{"formula": "CHC(C)O adsorbed on Ru(10-15)", "xc": "RPBE//rev-vdW-DF2", "remark": "the same calculation in rev-vdW-DF2 missed its lab check", "E_f [CH4(g)/H2O(g)/H2(g) reference] [eV]": 4.60}
{"formula": "O interstitial in amorphous InGaZnO4", "case": "at a site where it rests at charge 0 as a peroxide ion, with O bonded to Ga at 1.88 Å, Zn at 2.07 Å, and O bonded to Zn at 2.00 Å, Zn at 2.22 Å, Fermi level at the conduction band minimum, against ½O2", "xc": "HSE06 (relaxed in HSE06)", "remark": "a learned potential made the glass; not checked against measurements, and a related check on crystals missed; one site in one model; includes a lasting rearrangement of the glass", "energy required to form the defect in charge state -2 [eV]": -1.04}